First-principles data

With DFT-r2SCAN, we obtain for HfAlSi (Cmcm) an absorption of a small sphere in water (400 to 700 nm) of 9.7 μm²/μm³ and an absorption of a small sphere in water (700 to 1350 nm) of 6.2 μm²/μm³.

Calculations on orthorhombic Al5CuIrBa (Imm2) with DFT-r2SCAN yield a reflectance (450 nm) of 52 %, a reflectance (550 nm) of 54 %, a reflectance (633 nm) of 61 % and a reflectance (650 nm) of 61 %.

With DFT-r2SCAN, we obtain for cubic InAuAgSc (F-43m) (remark: metallic, and in good metals electrons carry most of the heat) a bulk over shear modulus of 3.79, a longitudinal sound speed of 3.79 km/s, a transverse sound speed of 1.67 km/s, a mean sound speed of 1.89 km/s, a Debye temperature of 210 K and a minimum lattice thermal conductivity of 0.56 W/(m K).

Calculations on tetragonal HfCu4Se4 (I-42m) with DFT-r2SCAN yield a gap slope with pressure of 36.9 meV/GPa, a computed gap slope with log volume of -2.45 eV, a computed least direct gap slope with log volume of -2.45 eV and a hydrostatic bulk modulus of 66.3 GPa.

With r2SCAN+rVV10, we obtain for trigonal TcNaCsCl6 (P-31c) a computed least direct gap of 2.22 eV.

With DFT-r2SCAN, we obtain for hexagonal Ga2Pt4HfY (P-6m2) a field gradient Vzz (Ga) of 10.4 ×10²¹ V/m², a field gradient's asymmetry (Ga) of 0.00, a quadrupole coupling size (Ga) of 42.9 MHz and a highest NQR line (Ga) of 21.5 MHz.

Calculations on hexagonal Ti4GeC2Se (P-6m2) with DFT-r2SCAN yield an energy of formation of -1.03 eV/atom.

With DFT-r2SCAN, we obtain for cubic ZnCo2Nb (Fm-3m) a unscreened plasma energy of free electrons of 3.66 eV, a lowest plasmon of 16.10 eV, a sunlight absorbed by an opaque piece of 45 %, a daylight through a 10 nm film of 14 % and a mean interband ε2 from 800 to 2500 nm of 19.

With DFT-r2SCAN, we obtain for TiPd3In (C2/c) a computed band gap of 0.00 eV.

Calculations on tetragonal V2SrF12 (P-4m2) with r2SCAN+rVV10 yield a distance to the next valence band of 0.00 eV.

With r2SCAN+rVV10, we obtain for KBe2PuCl8 (R-3) a magnetisation of 0.20 T.

With DFT-r2SCAN, we obtain for hexagonal SnRh2Ba (P63/mmc) an electrons per atom (filled shells, Sn 5p) of 2.9 and a band centre from the Fermi level (filled shells, Sn 5p) of -2.88 eV.